DFT results

When P4 Sn2 Te1 Zn3 in F222 is calculated with r2SCAN+rVV10, the total magnetic moment per atom is 0.00 μ_B/atom. When Cr2 O10 Ti1 V2 in Pc is calculated with r2SCAN+U, the mass per unit volume is 4.58 g cm⁻³ and the E_hull (compound itself excluded from the hull) is 51 meV/atom. When Al3 Hf2 Ir1 in Ama2 is calculated with r²SCAN, the total magnetic moment per atom is 0.00 μ_B/atom. When Ge2 Li1 O6 Pd3 in C2/m is calculated with r2SCAN, for the best-conducting or the mean polarisation (remark: above a zero of ε1 at 2.24 eV that is too damped to count), the lowest plasmon resonance energy (max-conductivity or avg. polarization) is 3.05 eV. When Be2PH in R-3m is calculated with r2SCAN+rVV10, the mass per unit volume is 1.73 g cm⁻³, the E_hull (compound itself excluded from the hull) is 118 meV/atom and the energy of cohesion is 3.54 eV atom⁻¹. When rutile TiO2 is calculated with r²SCAN (remark: without LO-TO splitting), the highest optical phonon frequency at Γ is 811 1/cm. Experimentally, it has a highest zone-centre phonon of 826 cm⁻¹ (rutile, single crystal, B2g mode). When Mg3Zn5O8 in Pmc21 (temperature: 300) is calculated with Boltzmann equation in PET-MAD, on a structure that the potential relaxed and DFT didn't, the relative weight of the four-phonon channel in the scattering of phonons that carry heat, from MLIP-based Boltzmann transport at room temperature is 8.0 %, the κ-weighted median phonon MFP (MLIP, BTE, 300 K) is 88.4 nm, the lattice contribution to the a-axis thermal conductivity at room temperature (MLFF + BTE) is 13.01 W/(m·K), the MLIP-BTE κl ∥ b at room temperature is 19.40 W/(m·K) and the κph ∥ c (300 K, BTE, ML potential) is 26.74 W/(m·K). We ran r²SCAN on beta-B2O3 in Cmc21 (temperature: 300) and found that its κph ∥ c (300 K, BTE, r2SCAN) is 113.21 W/(m·K) and its ratio of lattice thermal conductivity to coefficient of linear thermal expansion at room temperature (r2SCAN) is 29.66 MW/m. When B2O3 (amorphous) is measured, the thermal conductivity is 0.52 W/(m K) (298 K, hot-wire).